Computed values

LDA run on CdHgMgTe₄Zn (Aem2) (remark: doubtful: it includes the strain energy of another functional's geometry) finished: ΔH_mix relative to MgCdHg₂Te₄ (Pmm2) and MgCdZn₂Te₄ (Pmm2) = -2.592 meV/atom